Simulation summary

DFT (PBE) predicts that RuCoPtRh intermetallic [P4mm] has a DOS within ~0.2 eV of E$_F$ of 1.201 states/eV per atom, an average v$_F$ of 3.586 10⁵ m/s, a spin polarization near the Fermi level of -23.88 % and a largest local magnetic moment (spin contribution) of 1.334 Bohr magnetons. PBE+D3(BJ) gives ZrSSe [P3m1] (-2.4% uniaxial strain along [11-20]) (remark: without LO-TO splitting) a highest Γ-point phonon frequency of 316 cm⁻¹. MACE-MPA-0 (machine-learned potential) gives GePbCSn [P3m1] a formation energy from the elements of 0.71 eV/atom. PBE0 predicts that HfTiN$_2$Cl$_2$ [Pmm2] has a theoretical lowest direct bandgap of 2.819 eV. DFT (r2SCAN) predicts that HfTi$_7$Si$_7$Ge [Pm] (+4.5% biaxial strain in the (001) plane, other dimensions held) has a mean nearest-neighbour (NN) spacing of 2.558 Å, a shortest bond length from Ge to its first coordination sphere of 2.549 Å and a distance from Ge to its farthest first-shell neighbor of 2.903 Å. DFT (PBEsol) gives a sheet of HfSiTe (+2% biaxial strain in its plane) a work function φ of 4.73 eV. DFT (PBE) predicts that infinite-layer CaCuO$_2$ has a θ$_D$ from the mean sound velocity of 527.9 K. DFT-LDA predicts that Sc$_2$Se$_2$Te [R$\bar{3}$m] has a wavenumber of the lowest-lying optical phonon at the Brillouin zone centre (negative if imaginary) of 68.28 cm⁻¹.